First-principles data

the (101) tetragonal Co4RhTi5 surface in P4/mmm (thickness t = 11.5 Å) was studied in SevenNet-l3i5 (machine-learned potential), where its surface energy γ equals 1.66 J m⁻².